PBEsol on HSE06 geometries gives the complex formed by antisite Si on the C sublattice and Cl incorporated on the C sublattice in 4H-SiC (4H polytype, charge +2, spin 1/2, on the hexagonal site of C and the quasi-cubic site of C, about Cs symmetry, nucleus: C with 4 Si at 1.87 to 1.89 Å, 4.38 Å from the atom with the most spin) a ¹³C Fermi contact term a of 21.8 MHz, an anisotropic ¹³C HFC A$_{aniso}$ (A∥ = A$_{iso}$ + 2A_aniso) of 1.44 MHz and a local spin population from Voronoi analysis of 0.015 electrons.